Crystal, Space group, System, Functional, Remark, Result
Zr₅SnSi₂, I4/mcm, -, PET-OMat-S (machine-learned potential), -, lowest zone-centre optic mode frequency (negative when imaginary) 81.91 cm⁻¹
Ni₆PtGe₄, P3m1, sheared by +4.5% between the [11-20] and [0001] axes, r²SCAN, -, density of states within about 0.4 eV of the Fermi energy 0.557 states/eV per atom; strain-induced change in total energy 2.707 meV/atom; shearing stress (τ) 1.532 GPa
Mn₃Ge, P6₃/mmc, "uniaxial strain ∥ [1-100]: +2.4%, transverse dimensions constant", PBEsol, -, mean nearest-neighbour distance 2.484 Å; shortest Mn–X distance (X in the first shell) 2.447 Å; first-shell Mn bond distance (max.) 2.678 Å
Ni₅PdGe₃, Amm2, -, HISS, doubtful: it relaxed to a cell whose proportions differ from the given one's by over 8%, theoretical electronic band gap 0.0 eV